First-principles data

Li4Mg3B2 (P-6m2) (nonmagnetic calculation) was studied in r2SCAN, where its density ρ equals 1.32 g/cc, its crystal binding energy relative to isolated atoms equals 2.72 eV/atom and its Fermi-level density of states equals 0.355 per eV per atom. Within r2SCAN+rVV10, MgMn3Te4 (I-42m) is found to have an energy by which FM order is favored over the best competing order of -224 meV per magnetic atom. Ba2Cu4Zr3S10 (C2/m) was studied in r2SCAN+rVV10, where its volume per atom equals 21.9 A^3/atom. Within r2SCAN+rVV10, CsK2Au3Bi2 (C2/m) is found to have a shear modulus G of 8 GPa and a Young's modulus (Y) of 20 GPa.